Crystal; System; Theory; Remark; Result
the reaction CH3NCCH2* → CH3N* + CH2C* on Al/Ni-terminated NiAl(110); -; r²SCAN+rVV10//rev-vdW-DF2; the same calculation in rev-vdW-DF2 missed its lab check; "transition-state energy relative to the adsorbed reactant 1.20 eV; energy of the activated complex relative to the reactant in the gas phase -1.01 eV"
cleavage of bromine from surface-bound SiBr3Cl, with SiBr2Cl and Br both staying adsorbed, on tetragonal MoSi2(112) terminated by silicon; -; rev-vdW-DF2; this method missed its lab check; "transition-state energy relative to the adsorbed reactant 0.41 eV; energy of the activated complex relative to the reactant in the gas phase -0.12 eV"
reaction Al(N(CH3)2)2(Cp)* → Al(N(CH3)2)(Cp)* + N(CH3)2* on Al-terminated Al3Ta(110); -; rev-vdW-DF2; this method missed its lab check; "transition-state energy relative to the adsorbed reactant 0.59 eV; energy of the activated complex relative to the reactant in the gas phase -2.49 eV"
elementary step Al(acac)(N(CH3)2)2* → Al(acac)(N(CH3)2)* + N(CH3)2* over CoAl(110) with mixed Al/Co termination; acac: acetylacetonate; rev-vdW-DF2; "this method missed its lab check; the program warned about an electronic state"; "transition-state energy relative to the adsorbed reactant 0.95 eV; energy of the activated complex relative to the reactant in the gas phase -1.64 eV"
decomposition of adsorbed MoO(OH)Cl2 to adsorbed MoOCl2 and adsorbed OH on the Mo(321) surface; -; RPBE//rev-vdW-DF2; further bonds break past the saddle; transition-state energy relative to the adsorbed reactant 0.42 eV
the reaction SiBr3* → SiBr2* + Br* on Si-terminated C54-TiSi2(111); -; rev-vdW-DF2; this method missed its lab check; transition-state energy relative to the adsorbed reactant 0.12 eV
Ru(CH3CH)(ads) → Ru(ads) + CH3CH(ads) on Ru(10-15); -; r²SCAN+rVV10//rev-vdW-DF2; the same calculation in rev-vdW-DF2 missed its lab check; transition-state energy relative to the adsorbed reactant 0.79 eV
dissociation of adsorbed cyclo[CH2CH2CH2CH2CH2CH2CHCH] into cyclo[CH2CH2CH2CHCH2CH2CHCH]* and H* on Rh(111); -; r²SCAN+rVV10//rev-vdW-DF2; "the same calculation in rev-vdW-DF2 missed its lab check; the slab's lower magnetic state isn't used"; "transition-state energy relative to the adsorbed reactant 0.80 eV; energy of the activated complex relative to the reactant in the gas phase -1.25 eV"
reaction Mo((CH3)3CNH)(NH)* → Mo((CH3)3CN)(NH)* + H* on Mo/N-terminated β-Mo2N(001); -; RPBE//rev-vdW-DF2; the barrier may be too low, as DFT didn't follow the whole path; transition-state energy relative to the adsorbed reactant 0.76 eV
the reaction SiFCH3* → SiCH3* + F* on Ni/Si-terminated NiSi(111); -; optB88-vdW//rev-vdW-DF2; the same calculation in rev-vdW-DF2 missed its lab check; transition-state energy relative to the adsorbed reactant 0.52 eV
the reaction CH3C(CH3)N* → CH3C(CH2)N* + H* on W(110); -; rev-vdW-DF2; this method missed its lab check; transition-state energy relative to the adsorbed reactant 0.57 eV
CHCHCHC* fragmentation step giving C2H2* + CHC* on a RhAl(110) slab with an Al/Rh mixed termination; -; optB88-vdW//rev-vdW-DF2; "the same calculation in rev-vdW-DF2 missed its lab check; a much lower path may exist"; transition-state energy relative to the adsorbed reactant 1.43 eV
decomposition of surface-bound HCOOH to surface-bound HCOO and hydrogen adatom on Ir(111); -; r²SCAN+rVV10//rev-vdW-DF2; the same calculation in rev-vdW-DF2 missed its lab check; "transition-state energy relative to the adsorbed reactant 0.41 eV; energy of the activated complex relative to the reactant in the gas phase -0.55 eV"
CHCHCH(a) → C2H2(a) + CH(a) at the Si-terminated TaSi2(10-12) surface; -; r²SCAN+rVV10//rev-vdW-DF2; "the same calculation in rev-vdW-DF2 missed its lab check; the surface itself rearranges"; transition-state energy relative to the adsorbed reactant 1.04 eV
decomposition of surface-bound CHCHCCHCHC to surface-bound CCHCHCCHC and hydrogen adatom on Co(0001); -; optB88-vdW//rev-vdW-DF2; the same calculation in rev-vdW-DF2 missed its lab check; transition-state energy relative to the adsorbed reactant 0.53 eV
decomposition of chemisorbed or physisorbed Ti(NH)Cl to surface-bound TiNCl and H on N/Ti-terminated TiN(100); -; RPBE//rev-vdW-DF2; the barrier may be too low, as DFT didn't follow the whole path; transition-state energy relative to the adsorbed reactant 0.98 eV
CH3CH(CH3)NC(CH3)NC(CH2)CH3* → CH3CH(CH3)NC(CH3)N* + CH3CCH2* on Al-terminated θ-CuAl2(001); -; optB88-vdW//rev-vdW-DF2; the same calculation in rev-vdW-DF2 missed its lab check; transition-state energy relative to the adsorbed reactant 0.90 eV
the reaction SiH2Cl2* → SiHCl2* + H* on Co/Si-terminated CoSi(100) precovered with 20.5 Co per nm²; 1.17 nm² cell; rev-vdW-DF2; "this method missed its lab check on clean surfaces' barriers; it may split as it lands; the saddle is mainly another motion than the bond's breaking; further bonds break past the saddle"; transition-state energy relative to the adsorbed reactant 0.09 eV
decomposition of surface-bound Pt(CH3)2 to surface-bound Pt(CH2)(CH3) and hydrogen adatom on Pt(111); -; rev-vdW-DF2; "this method missed its lab check; a stray imaginary mode, so a lower structure may lie near"; transition-state energy relative to the adsorbed reactant 0.55 eV
SiHCl_ad → SiCl_ad + H_ad on PtSi (011) (Si-terminated, axes b < a < c); -; rev-vdW-DF2; this method missed its lab check; transition-state energy relative to the adsorbed reactant 0.46 eV
dissociation of Ta(NH3)Br2* into Ta(NH3)Br* and Br* on N-terminated ε-TaN(10-11); -; optB88-vdW//rev-vdW-DF2; the same calculation in rev-vdW-DF2 missed its lab check; transition-state energy relative to the adsorbed reactant 0.06 eV
surface reaction cyclo[C(CH2CH3)(SiH3)CHCHCHCH](ads) → EtCp(ads) + SiH3(ads) on Ni-terminated δ-Ni2Si(100) (b < a < c setting); -; r²SCAN+rVV10//rev-vdW-DF2; "the same calculation in rev-vdW-DF2 missed its lab check; it probably has a faster way to split"; "transition-state energy relative to the adsorbed reactant 1.23 eV; energy of the activated complex relative to the reactant in the gas phase -2.26 eV"
the reaction Ru(CH3C(O)CC(CH3)O)* → Ru* + CH3C(O)CC(CH3)O* on Ru/Si-terminated CsCl-type RuSi(110); -; RPBE//rev-vdW-DF2; the saddle has no imaginary mode on a rigid slab; transition-state energy relative to the adsorbed reactant 0.63 eV
Ti(C2H4)F3(a) → TiF3(a) + C2H4(a) at the Al-terminated Al3Ti(110) surface; -; r²SCAN+rVV10//rev-vdW-DF2; the same calculation in rev-vdW-DF2 missed its lab check; transition-state energy relative to the adsorbed reactant 0.96 eV